Computed values

Within r2SCAN+rVV10, La4SbTe3 (I4/mmm) is found to have a unscreened plasma energy of free electrons of 4.36 eV, a least unscreened plasma energy over polarisations of 4.11 eV, a lowest plasmon of 10.63 eV, a sunlight absorbed by an opaque piece of 58 %, a daylight through a 10 nm film of 63 % and a width of hyperbolic range of 0.00 eV.
Within HSE06, AlKBr6 (P1) is found to have a calculated least direct gap of 3.42 eV and a calculated band gap with spin-orbit coupling of 3.25 eV.
TmOI (P4/nmm) was studied in r2SCAN+rVV10, where its electrons per atom (filled shells, Tm 5d) equals 1.4, its band centre from the valence band top (filled shells, Tm 5d) equals -3.44 eV, its electrons per atom (filled shells, O 2p) equals 4.9, its band centre from the valence band top (filled shells, O 2p) equals -3.23 eV, its electrons per atom (filled shells, I 5p) equals 5.3 and its band centre from the valence band top (filled shells, I 5p) equals -1.62 eV.
Ca3NiCu3 (C2/m) was studied in r2SCAN, where its states at the Fermi level equals 0.44 per eV per atom.
Within r2SCAN, Ru2Hf3Mg (P4/mmm) is found to have a volume of 18.1 Å³/atom.
NbZrO4 (P21/c) was studied in r2SCAN, where its log moment slope with log volume equals 0.45 and its hydrostatic bulk modulus equals 225 GPa.
Within r2SCAN, LaTbOs2P2O2 (P4mm) is found to have a volume of 16.6 Å³/atom.
Within r2SCAN+rVV10, PbHSe (P21/c) is found to have a volume of 27.1 Å³/atom.
TiNi14Ga (P4/mmm) was studied in r2SCAN+SOC, where its magnetic anisotropy constant equals 0.30 MJ/m³, its magnetic anisotropy energy equals 0.027 meV per magnetic atom, its magnetic anisotropy field equals 1.5 T, its magnetic hardness parameter equals 1.24, its bound on the energy product equals 48 kJ/m³ and its spin magnetisation equals 0.49 T.
Within r2SCAN, Na2(UO2)3(P2O7)2 (P-1) is found to have an energy of formation of -2.79 eV/atom.
La5CoAu2 (Pbam) was studied in r2SCAN, where its energy of formation equals -0.48 eV/atom.
C8H18N2O12Se2V2 (P-1) was studied in r2SCAN+U+rVV10, where its hole mass (along a) equals 5.7 m_e.
Within r2SCAN, Fe2GdAsN (Cmcm) is found to have an electrons per atom (filled shells, As 4s) of 1.5, a band centre from the Fermi level (filled shells, As 4s) of -12.84 eV, an electrons per atom (filled shells, As 4p) of 3.9, a band centre from the Fermi level (filled shells, As 4p) of -4.96 eV, an electrons per atom (filled shells, N 2p) of 4.2 and a band centre from the Fermi level (filled shells, N 2p) of -4.71 eV.
AlRhY (Pnma) was studied in r2SCAN, where its field gradient Vzz (Y) equals 3.57 ×10²¹ V/m², its field gradient's asymmetry (Y) equals 0.33, its field gradient Vzz (Rh) equals 9.62 ×10²¹ V/m², its field gradient's asymmetry (Rh) equals 0.30, its field gradient Vzz (Al) equals -1.32 ×10²¹ V/m² and its field gradient's asymmetry (Al) equals 0.24.
Within r2SCAN+rVV10, C18H14O (P-1) is found to have an electrons per atom (filled shells, C 2p) of 2.8, a band centre from the valence band top (filled shells, C 2p) of -4.72 eV, an electrons per atom (filled shells, H 1s) of 0.7, a band centre from the valence band top (filled shells, H 1s) of -5.60 eV, an electrons per atom (filled shells, O 2p) of 4.6 and a band centre from the valence band top (filled shells, O 2p) of -3.13 eV.
Within r2SCAN, In3Ir2Zr3 (P-62m) is found to have a mean interband ε2 from 800 to 2500 nm of 42.